When a neutral Cs vacancy (V_Cs) in Zn₂Mg₂CsAs₃ (No. 115) (supercell size: 32 atoms, reference: pure elements) is calculated with r2SCAN, the formation energy is 3.05 eV.
We ran r2SCAN on neutral interstitial Ge (Geᵢ) in Ga₃CuBa₂Ge₄ (No. 115) (supercell size: 30 atoms, reference: pure elements) and found that its formation energy is 1.65 eV.
When a neutral S vacancy (V_S) in Cs₄SSe (No. 166) (supercell size: 24 atoms, reference: pure elements) is calculated with LDA (remark: doubtful: it includes the strain energy of another functional's geometry), the formation energy is 3.57 eV.
When neutral Te on the Hg site (Te_Hg) (site 2 of 5) in Hg₅CdSTe₅ (No. 8) (supercell size: 36 atoms, reference: pure elements) is calculated with HSE06 (remark: doubtful: it includes the strain energy of another functional's geometry), the formation energy is 1.76 eV.